Calculated properties

- PtCoF6 in R-3, -1.6% biaxial strain in the (10-10) plane: PBEsol+SOC largest atomic spin magnetic moment 2.644 μ_B, maximum absolute m_orb over all atomic sites 0.121 μ_B
- Ir5Co in P4/mmm: PBEsol net magnetization 0.24 Bohr magnetons per atom
- In5As2Sb3 in Imm2: PET-OMAD-S (machine-learned potential) average volume per atom 31.9 Å³/atom
- A15 chromium: HISS D(E) averaged from about 0.4 eV below to about 0.4 eV above EF 0.327 states/eV per atom
- Cu2NiW in P4mm: r²SCAN theoretical VBM–CBM gap 0.00 eV
- CdHgSTe in Cm: HSE12 CBM effective mass 0.09 m₀
- WNbTa4C3 in P3m1: PBEsol average volume per atom 13.4 Å³/atom
- Sc3C2 in P-3m1: PBEsol (remark: doubtful) electrical resistivity at 300 K 77.3 micro-ohm cm
- HgMn4SeTe4 in I-4: MS0 (remark: not the ground state; doubtful: it includes the strain energy of another functional's geometry) formation enthalpy -0.42 eV per atom
- Zr2TiS2Se4 in C2/m: LDA average volume per atom 21.6 Å³/atom
- PtRu in P4/nmm: HSE06 average volume per atom 14.2 Å³/atom
- wurtzite aluminum nitride in P63mc, -3.6% biaxial strain in the (10-10) plane: HSE06 theoretical VBM–CBM gap 5.88 eV; vs measured: unstrained AlN (hexagonal, P63mc): band gap 6.28 eV (0 K)
- Nb2ZrHfGe2 in I4mm: HSE06 formation enthalpy -0.78 eV per atom
- Ga3AlAsSb3 in P3m1, -3% uniaxial strain along [11-20], other dimensions held: PBEsol lowest optical phonon frequency at Γ (imaginary shown as negative) 34.51 cm-1
- MoW4Ta in Cmm2: MACE-MPA-0 (machine-learned potential) (remark: without LO-TO splitting) top zone-centre optical mode 222 cm-1
- Ti2ScHfP2 in P4mm: r²SCAN+SOC average volume per atom 16.2 Å³/atom
- Ag2LaLiP2 in P-3m1: MACE-MPA-0 (machine-learned potential) average volume per atom 19.0 Å³/atom
- YPdP in P63/mmc: OFR2 average volume per atom 18.5 Å³/atom
- niobium gallium carbide MAX phase, +2.4% biaxial strain in the (10-10) plane: HSE06 average volume per atom 14.8 Å³/atom
- W5Ta3 in Pmm2: BLYP theoretical VBM–CBM gap 0.00 eV
- Co4Si in I4/m: AM05 net magnetization 0.92 Bohr magnetons per atom
- Mo2W2Te7Se in Pm: rVV10 average volume per atom 26.0 Å³/atom
- GaInP2 in P3m1, at 0.5 GPa: HSE06 theoretical VBM–CBM gap 1.49 eV; vs measured: GaInP2 (phase not stated) at ambient pressure: band gap 1.86 eV (lattice-matched to GaAs; varies with ordering)
- RuZr2Si2 in Immm, +0.5% uniaxial strain along [001]: r²SCAN cell parameter a 3.832 Å, lattice constant b 5.276 Å, unit-cell parameter c 8.297 Å, calculated density 6.727 g cm⁻³, ⟨dNN⟩ 2.564 Å, shortest Si–neighbor distance in the first coordination shell 2.392 Å
- MnPb2O3 in Immm: PBEsol (remark: not the ground state) D(E) averaged from about 0.2 eV below to about 0.2 eV above EF 0.202 states/eV per atom, degree of spin polarisation around EF -7.87 %, largest atomic spin magnetic moment 2.853 μ_B
- MgAuCaSi2 in I-4m2: r²SCAN calculated density 5.469 g cm⁻³, ⟨dNN⟩ 2.611 Å, cell parameter a 4.207 Å, unit-cell parameter c 10.90 Å, average Au-site bond length (8 nearest neighbors) 2.800 Å
- MgPb3Se2Te2 in R3m, on the lattice of Pb3CdSe2Te2: PBEsol theoretical VBM–CBM gap 0.50 eV
- B2 iron monosilicide, +2% biaxial strain in the (110) plane: LDA lowest optical phonon frequency at Γ (imaginary shown as negative) 267.1 cm-1
- Pt2Co3 in R-3m: LDA (VWN) D(E) averaged from about 0.2 eV below to about 0.2 eV above EF 1.020 states/eV per atom, degree of spin polarisation around EF -63.22 %, largest atomic spin magnetic moment 1.843 μ_B
- rock-salt barium oxide, +0.5% biaxial strain in the (110) plane: HSE06 average volume per atom 21.3 Å³/atom
- GaAl2B6 in R-3m: r²SCAN D(E) averaged from about 0.2 eV below to about 0.2 eV above EF 0.118 states/eV per atom
- AlLuY2O6 in R-3, -2% biaxial strain in the (10-10) plane: r²SCAN strain-induced change in total energy 8.877 meV atom⁻¹, average in-plane stress (σxx + σyy)/2 (tensile > 0) -5.996 GPa